Calculated properties

Crystal; System; Method; Remark; Result
nitrogen incorporated in place of oxygen in an amorphous oxide of In, Ga and Zn in the atomic ratio 3:1:2; nearest neighbors of the original O atom: Ga (1.85 Å), Zn (2.02 Å), Zn (2.05 Å), In (2.11 Å), EF = EC, vs. ½N2 and ½O2; DD-PBE0; "a learned potential made the glass; not checked against measurements, and a related check on crystals missed; one site in one model"; formation energy (charge -1) 3.84 eV
CH3CH2CH2C adsorbed on Si-terminated ZrSi2(021) (axes c < a < b); -; rev-vdW-DF2; this method missed its lab check; formation energy (against CH4(g) and H2(g)) 2.54 eV
atomic P adsorbed on Ir(111); -; rev-vdW-DF2; this method missed its lab check; formation energy (against PH3(g) and H2(g)) -2.37 eV
SiClCH2CHCH2 on the silicon-terminated IrSi(011) surface, Miller index referred to axes b < a < c; -; rev-vdW-DF2; this method missed its lab check; formation energy (against CH4(g), SiH4(g), HCl(g) and H2(g)) -0.25 eV